Computed values

At the r2SCAN+rVV10 level, H2 adsorbed on a full inhibitor layer of benzotriazole (bound by benzotriazole → C6H4N3* + ½ H2; 5.0 per nm²) on pristine TiN(100) (lateral cell area: 1.78 nm²) shows a shortest distance from the molecule's H to the surface's Ti of 2.09 Å and a total Bader charge of the adsorbed molecule of -0.01 e.